* monoclinic MoW3Se6Te2 [Pm, no. 6], neutral Se-on-Te antisite defect (Se_Te) (next to 3 W), 24-atom simulation cell: PBE+D3(BJ) calculated width of the largest electronic gap close to EF 0.789 eV, calculated HOMO-LUMO gap 0.789 eV
* rhombohedral Pb3Sn2Ge5 [R3m, no. 160], Bi substituting for Sn (Bi_Sn) (site 1 of 2), dopant: Bi, 25%: LDA N(E) within ~0.4 eV of EF 0.173 states/eV per atom
* NiAs-type vanadium phosphide [P6_3/mmc, no. 194], (10-10)-oriented surface, 8.1 Å slab: MS2 (remark: doubtful) E_vac − EF 4.93 eV
* trigonal FeI2 (iron(II) iodide) [P-3m1, no. 164], two-dimensional crystal, 2 ML: rev-vdW-DF2 E_vac − EF 5.15 eV